HSE06 + spin-orbit coupling run on BaBiO(AsO4) in P-1, p-type conduction finished: maximum power factor divided by relaxation time at 300 K = 7.6 ×10¹⁰ W/(m K² s), maximum power factor divided by relaxation time at 600 K = 16 ×10¹⁰ W/(m K² s), maximum power factor divided by relaxation time at 900 K = 20 ×10¹⁰ W/(m K² s)